Computed values

| Formula | Symmetry | System | Method | Remark | Result |
|---|---|---|---|---|---|
| YInV2O8 | I-4 | - | HSEsol | doubtful: it includes the strain energy of another functional's geometry | formation energy referenced to the I41/a phases of YVO4 and InVO4 7.471 meV per atom |
| ordered Sn0.5Si0.25Ge0.25O2 | Immm | neutral missing O atom (VO) (next to 1 Ge, 1 Si and 1 Sn), 24-atom host supercell | DFT (r2SCAN) | - | calculated widest gap in the density of states around EF 2.176 eV; calculated energy gap between occupied and unoccupied states 2.176 eV |